Computed values

crystal & space group & method & static dielectric constant κ & observed \\
\hline
Gd7YO12 & I212121 & r2SCAN and HSE06 & 14.1 & - \\
rhombohedral RbAuF$_{6}$ & R$\bar{3}$ & DFT (r2SCAN) & 4.5 & - \\
ZnNiF5 & C2/c & r2SCAN+U and HSE06 & 7.4 & - \\
K4CdBr6 & R-3c & r2SCAN and r2SCAN+rVV10 & 6.2 & - \\
monoclinic Na$_{2}$C$_{3}$O$_{2}$ & C2/c & DFT (r2SCAN) & 5.4 & - \\
trigonal Na$_{2}$TiF$_{6}$ (sodium fluorotitanate) & P321 & DFT (r2SCAN) & 5.7 & - \\
trigonal Na$_{3}$InCl$_{6}$ & P$\bar{3}$1c & r2SCAN and r2SCAN+rVV10 & 5.4 & - \\
monoclinic Ta$_{2}$O$_{5}$ (tantalum(V) oxide) & Cm & DFT (r2SCAN) & 28.7 & Ta2O5 (phase not stated): static permittivity 24 (approximate value) \\